r2SCAN+rVV10 on r2SCAN geometries gives Co_i in amorphous SiO2 (q = +1 e, Fermi level in mid-gap, arithmetic mean over the global-minimum sites of the cells) (remark: not checked against measurements; a learned potential made the glass) a solution energy (against bulk Co) of 2.49 eV and a solution energy (against a free Co atom) of -2.40 eV. PBE0-D3(BJ) on r2SCAN+rVV10 geometries gives one HCl molecule in amorphous carbon-doped silicon oxide (SiCOH) with a methyl/Si molar ratio of unity (represented by Si22C22O33H66) (lowest-energy site in one cell, centered 2.7 Å from the nearest atom of the pristine glass, shortest contact H–O 1.80 Å) (remark: not checked against measurements; the glass is a bond-switching model) a solution energy (from the free gas, negative if bound) of -0.48 eV. DD-PBE0 on r2SCAN geometries predicts that an extra Rh atom in amorphous fluorosilicate glass (SiOF) with 7% F (q = +1 e, Fermi level in mid-gap, arithmetic mean over the global-minimum sites of the cells) (remark: not checked against measurements; the glass is a bond-switching model) has a solution energy (against a free Rh atom) of -2.01 eV. r2SCAN meta-GGA predicts that B_i in amorphous Ta2N (atom relaxed after insertion at the largest voids, unweighted mean over sites) (remark: not checked against measurements; a learned potential made the glass; the glass settled further at some sites) has a solution energy (against bulk B) of -0.54 eV. optB86b-vdW on r2SCAN geometries gives cobalt on the molybdenum site (Co_Mo) in Mo2C (space group Pbcn) (element-rich limits at μi = μi(pure element) or where a vacancy formation energy reaches zero, other compounds neglected) (remark: not checked against measurements) a solution energy (Mo-rich, Co from bulk Co) of 1.11 eV and a solution energy (C-rich, Co from bulk Co) of 0.83 eV. DD-PBE0 on r2SCAN geometries gives K_i in amorphous Y2O3 (q = +1 e, Fermi level in mid-gap, arithmetic mean over the global-minimum sites of the cells) (remark: not checked against measurements; a learned potential made the glass; the glass settled further in some cells) a solution energy (against a free K atom) of -1.66 eV. RPBE on r2SCAN geometries predicts that gold in an interstitial position (Au_i) in Ti2N (space group P42/mnm) (remark: not checked against measurements) has a solution energy (against bulk Au) of 4.73 eV. r2SCAN+rVV10 gives one Cl2 molecule in phosphosilicate glass with one P to eight Si (modelled as Si32P4O74) (at one cell's lowest site, centred 3.14 Å from the nearest atom of the undisturbed glass, closest contact Cl to O 2.94 Å) (remark: not checked against measurements; the glass is a bond-switching model) a solution energy (from the free gas, negative if bound) of -0.50 eV and a zero-point correction to the solution energy of 0.02 eV. PBEsol on r2SCAN geometries gives silicon on the titanium site (Si_Ti) in AlTi2C (space group P63/mmc) (remark: not checked against measurements) a solution energy (against bulk Si and bulk Ti) of 2.57 eV. r2SCAN meta-GGA predicts that aluminum on the silicon site (Al_Si) in CoSi2 (space group Fm-3m) (element-rich limits at μi = μi(pure element) or where a vacancy formation energy reaches zero, other compounds neglected) (remark: not checked against measurements) has a solution energy (Co-rich, Al from bulk Al) of -0.39 eV and a solution energy (Si-rich, Al from bulk Al) of 0.23 eV. r2SCAN meta-GGA predicts that helium trapped by the titanium vacancy in TiSi2 (space group Fddd) (He adjacent to 10 Si and 4 Ti, E_f(vacancy) included, reference states: He gas for the solute, pure Ti for the removed atom) (remark: not checked against measurements) has a solution energy (without zero-point energy) of 5.40 eV and a solution energy (with zero-point energy) of 5.50 eV. PBEsol on r2SCAN geometries gives W on Ru's site in RuAl (space group Pm-3m) (rich limits set by the pure elements or spontaneous vacancies, ignoring other compounds) (remark: not checked against measurements) a solution energy (Ru-rich, W from bulk W) of 1.45 eV and a solution energy (Al-rich, W from bulk W) of 0.20 eV. RPBE on rescaled r2SCAN geometries gives hydrogen in an interstitial position (H_i) in Os (space group P63/mmc) (energetically preferred site, H with 6 neighboring Os, referenced to H2 gas) a solution energy (without zero-point energy) of 1.03 eV and a solution energy (with zero-point energy from r2SCAN) of 1.06 eV. DD-PBE0 on r2SCAN geometries gives an extra Ru atom in amorphous La2O3 (charge +4, Fermi level at mid-gap, mean over cells' lowest sites) (remark: not checked against measurements; a learned potential made the glass; the glass settled further in some cells; this method may prefer other sites) a solution energy (against a free Ru atom) of -3.79 eV. r2SCAN+rVV10 on r2SCAN geometries gives an Sn-atom interstitial in amorphous SiCN:H film material with hydrogen concentration of 39 at.% (charge state 0, averaged over the lowest-energy site in each cell) (remark: not checked against measurements; the glass is a bond-switching model) a solution energy (against bulk Sn) of 1.13 eV and a solution energy (against a free Sn atom) of -2.26 eV. PBEsol on r2SCAN geometries gives an Sb-atom interstitial in amorphous SiCN:H film material with hydrogen concentration of 39 at.% (q = -1 e, Fermi level in mid-gap, arithmetic mean over the global-minimum sites of the cells) (remark: not checked against measurements; the glass is a bond-switching model) a solution energy (against bulk Sb) of 1.59 eV and a solution energy (against a free Sb atom) of -1.51 eV.